Calculated properties

OH adsorbed on Ir(111), with a quarter layer of O in fcc hollows (2×2), coverage 0.98 per nm², intact; RPBE; shortest O-Ir bond length between adsorbate and surface 1.98 Å